Computed values

| formula | symmetry | case | theory | ρ_ph(300 K) in the ab plane [μΩ cm] | ρ_ph(300 K) along c [μΩ cm] | λ | electronic mean free path at T = 300 K [nm] |
|---|---|---|---|---|---|---|---|
| tetragonal Pt2AuCu5 | I4/mmm | - | r2SCAN | 3.296 | 2.928 | 0.122 | 34.51 |
| tetragonal TaNi2B2 | I4/mmm | on the lattice of HfNi2B2 | r2SCAN | 30.11 | 10.80 | 0.404 | 5.824 |
| tetragonal Au5InSb | P4/mmm | - | r2SCAN | 22.57 | 25.15 | 0.830 | 5.540 |
| trigonal MgLaCu2Ge2 | P-3m1 | on the lattice of MgLaPd2Ge2 | PBEsol | 28.03 | 24.13 | 0.410 | 6.697 |